Calculated properties

When Sn substituting for In in Mg4Pt2InAl (space group P-6m2) (1 in 4) is calculated with vdW-DF (remark: doubtful), the density of states within about 0.4 eV of the Fermi level is 0.260 states/eV per atom.
When Cd substituting for W in hexagonal WC (space group P-6m2) (1 in 18) is calculated with OFR2, the density of states within about 0.4 eV of the Fermi level is 0.224 states/eV per atom.
When a neutral Zr-on-Hf antisite in ordered Hf$_{0.5}$Zr$_{0.5}$Cr$_{2}$ (space group F-43m, cubic) (24-atom cell) is calculated with DFT-LDA, the density of states within about 0.4 eV of the Fermi level is 0.829 states/eV per atom.
We ran HISS on a Cr substitutional on Mn in MnFe$_{4}$B$_{2}$P (space group Fmmm, orthorhombic) (1 in 4) and found that its density of states within about 0.4 eV of the Fermi level is 0.246 states/eV per atom, its spin polarisation near the Fermi level is -17.13 %, its net spin moment of the cell is 48.74 μB and its largest spin moment on one atom is 3.261 μB.
When a neutral O vacancy (site 1 of 2) in hollandite KCr$_{4}$O$_{8}$ (26-atom cell) is calculated with r2SCAN meta-GGA, the density of states within about 0.4 eV of the Fermi level is 0.297 states/eV per atom, the spin polarisation near the Fermi level is 100 %, the net spin moment of the cell is 20 μB and the largest spin moment on one atom is 2.257 μB.
We ran r2SCAN meta-GGA on Au$_{4}$Li$_{3}$ (space group Immm, orthorhombic) and found that its density of states within about 0.4 eV of the Fermi level is 0.235 states/eV per atom, its shear modulus (Hill average) is 27.58 GPa, its Young's modulus (Hill average) is 73.77 GPa, its Poisson's ratio (Hill average) is 0.337, its longitudinal speed of sound in a polycrystal is 3.016 km/s and its transverse speed of sound in a polycrystal is 1.495 km/s.
We ran WC on Au substituting for Pt in L12 Pt3Sn (space group Pm-3m) (3.7% Au) and found that its density of states within about 0.4 eV of the Fermi level is 0.313 states/eV per atom.
We ran DFT (PBEsol) on a Ru substitutional on Co in Fe$_{6}$Co$_{2}$PdNi$_{3}$ (space group P2/m, monoclinic) (1 in 4) and found that its density of states within about 0.4 eV of the Fermi level is 1.096 states/eV per atom, its spin polarisation near the Fermi level is -14.83 %, its net spin moment of the cell is 38.17 μB and its largest spin moment on one atom is 2.619 μB.
When Hf$_{2}$ZrNbS$_{8}$ (space group Pm, monoclinic) is calculated with r2SCAN meta-GGA, the density of states within about 0.4 eV of the Fermi level is 0.308 states/eV per atom.
We ran HISS on V$_{12}$AuGa$_{3}$ (space group Pmmm, orthorhombic) and found that its density of states within about 0.4 eV of the Fermi level is 0.725 states/eV per atom.
We ran SCAN+rVV10 on Y substituting for Ti in Ti2Ag (space group I4/mmm) (1 in 18) and found that its density of states within about 0.4 eV of the Fermi level is 0.673 states/eV per atom.
When a neutral C vacancy in TiFe3C (space group Pm-3m) (35-atom cell) is calculated with r2SCAN meta-GGA, the density of states within about 0.4 eV of the Fermi level is 0.607 states/eV per atom.